ordered Al0.5Ga0.5P0.25Sb0.75 in Amm2, at a pressure of 0.5 GPa
functional: PW91
remark: doubtful: the gap is so narrow that the bands may be crossed or inverted
calculated minimum vertical band gap: 0.131 eV

cubic Laves phase HfNi2
functional: DFT-PBEsol
density of states within about 0.2 eV of the Fermi energy: 0.639 states/eV per atom

ThRh3 in Pm-3m
functional: DFT-PBEsol
lowest Γ-point phonon frequency excluding acoustic modes (imaginary reported as negative): 113.5 cm⁻¹

NaLiTaVO6 in R3, +2.4% biaxial strain in the (11-20) plane, other dimensions held
functional: PET-OMAD-S+D3(BJ) (machine-learned potential)
strain energy per atom: 10.22 meV per atom
mean biaxial stress (tension positive): 6.168 GPa